First-principles data

B1 hafnium carbide, +1.5% uniaxial deformation along [110] by DFT (PBEsol) => intrinsic resistivity at 300 K 14.2 micro-ohm cm; vs experimental value: unstrained HfC (rock salt, Fm-3m): resistivity 45 μΩ cm
tetragonal Pd2Cu [I4/mmm], cell parameters taken from Au2Cu by DFT (PBEsol) => intrinsic resistivity at 300 K 10.5 micro-ohm cm
ScNi4Zn [F-43m] by r2SCAN meta-GGA => intrinsic resistivity at 300 K 14.3 micro-ohm cm
orthorhombic Mg6AlSn [Amm2] by r2SCAN meta-GGA => intrinsic resistivity at 300 K 11.8 micro-ohm cm